a Ga vacancy near the Al2O3/Ga-terminated GaAs(001) interface (at 0.1 Å into GaAs off interface 1, the cation-terminated GaAs (001) upper face bordering Al2O3, with bonds to 2 As and 3 O) was studied in HSE (remark: one site in one model; this method missed its lab check), where its isotropic HFCC (75As) of the atom with the largest spin population, charge state -2 equals 566.0 MHz.